Simulation summary

r2SCAN with the coupling to phonons predicts that Zr8C3O2 in C2/m has a γ (r2SCAN) of 24.29 mJ/(mol K²).

r2SCAN, with independent particles predicts that NaLa3Te4 in I4/mmm has a film extinction coefficient at 193 nm of 2.09, a Re(ñ) of the film at 193 nm of 1.72 and a layer thickness d (OD = 3, λ = 193 nm) of 51 nm.

r2SCAN meta-GGA predicts that the (01-12) surface of NaMo6Se8 in R-3 has a specific surface energy of 0.41 J m-2.

r2SCAN+rVV10 predicts that Cs2Bi2ZnS5 in Pnma has a magnetization M of 0.00 μB per atom.